We ran DFT-PBEsol on a (010)-oriented AsGa2InP2 surface (Imm2) (6.0 Å thin film) and found that its work function is 5.14 eV.
When a (110)-oriented FeMnNi2 surface (Pmmm) (4.2 Å thin film) is calculated with DFT-PBE, the work function is 4.51 eV.
We ran DFT-PBEsol on a (001)-oriented CoCu surface (P2/m) (18.2 Å thin film) and found that its work function is 5.02 eV.
We ran DFT-PBE on a (11-20)-oriented HMoP surface (P-6m2) (9.1 Å thin film) and found that its work function is 4.84 eV.